First-principles data

Crystal  System  Theory  Remark  Result
ZrO2 in the tetragonal P42/nmc phase with 25% tin substitution on the cation sublattice  stress-free, Zr24Sn8O64 SQS supercell, one configuration  r2SCAN  not checked against measurements; the tetragonal cell is distorted, and is tetragonal only on average  mean optical permittivity 4.85
rutile TiO2 with 2 Lu for Ti and 1 O vacancy in 12 formula units  lowest arrangement found, stress-free, space group Pm, the ideal rutile cell's axes a ≤ b, single domain at 0 K and fixed strain  r²SCAN+rVV10 with PBEsol's Born charges and ε∞  this method missed its lab check; the rutile cell can't hold a distortion that may lower it; the cell is polar, so this may be a frozen ferroelectric's response; undoped rutile TiO2 comes out much too soft  mean static permittivity 47.5; static permittivity along a 43.7; static permittivity along b 43.7; static permittivity along c 55.2
iridium interstitial in amorphous TiN  initially placed in the largest voids and relaxed, averaged over sites  PBEsol on r²SCAN geometries  not checked against measurements; a learned potential made the glass  solution energy (against bulk Ir) 0.81 eV
tetragonal P4mm PbTiO3(001) ferroelectric capacitor with Pt(001) electrodes under short-circuit boundary conditions  17 cation planes thick, ending in PbO, fcc Pt strained to fit the film, single domain, with Ba in place of all the outermost cations at its top interface, polarized away from the top interface, planes counted from the interface that the polarization points away from  r²SCAN+rVV10  not checked against measurements; an interface reacted  out-of-plane polar cation-anion offset in cation plane 1 0.75 Å; out-of-plane polar cation-anion offset in cation plane 2 0.39 Å; out-of-plane polar cation-anion offset in cation plane 3 0.39 Å; out-of-plane polar cation-anion offset in cation plane 4 0.32 Å; out-of-plane polar cation-anion offset in cation plane 5 0.42 Å; out-of-plane polar cation-anion offset in cation plane 6 0.32 Å
silicon-I  O at an interstitial site adjacent to a N substitutional, charge 0, spin 1/2, about C1 symmetry, nucleus: Si with 4 Si at 2.35 to 2.36 Å, 3.73 Å from the atom with the most spin  DD-PBE0 on HSE06 geometries  the isotropic part lacks core polarization  isotropic ²⁹Si hyperfine coupling a -31.3 MHz; axial ²⁹Si hyperfine coupling b (A∥ = a + 2b) -3.87 MHz
a-C:H with a hydrogen content of 36 at.% (simulation cell C96H54)  one HCl molecule, static geometry at the minimum-energy site of one simulation cell, centre 2.35 Å from the closest atom of the guest-free glass, closest contact H···H = 2.25 Å  r²SCAN+rVV10  the glass is a bond-switching model; for the intact gas, which may also react with the glass  harmonic wavenumber of the guest with the glass held still (highest mode) 2400 cm-1; harmonic wavenumber of the guest with the glass held still (2nd highest mode) 600 cm-1; harmonic wavenumber of the guest with the glass held still (3rd highest mode) 430 cm-1; harmonic wavenumber of the guest with the glass held still (4th highest mode) 170 cm-1; harmonic wavenumber of the guest with the glass held still (5th highest mode) 130 cm-1; harmonic wavenumber of the guest with the glass held still (6th highest mode) 70 cm-1
(-111) surface of monoclinic HfO2, bare at first, after ligand exchange of 0.8 O per nm² at a ratio of 2 Br per O  reaction O(surface) + 2 HBr(g) → 2 Br(surface) + H2O(g), 1.31 nm² surface cell  r²SCAN+rVV10  not checked against measurements  mean reaction energy (from zero up to this coverage) -2.49 eV
short-circuited Ir(110)/Hf0.5Zr0.5O2(001)/Ir(110) capacitor with a polar Pca2_1 film  8 cation planes thick, ordered alloy, fcc Ir strained to fit the film, abrupt single-domain model, polarization counted from cubic fluorite, polarized from bottom to top, with one O vacancy in the outermost layer at the bottom interface, one per 79 Å², neutral cell  PBEsol on r²SCAN+rVV10 geometries  not checked against measurements  vacancy formation energy (relative to O2 at 0 K, uncorrected) 3.16 eV